r²SCAN gives orthorhombic zinc monoarsenide a density of 6.00 g/cm³, an energy above competing phases of 23 meV/atom and a cohesive energy of 2.37 eV/atom.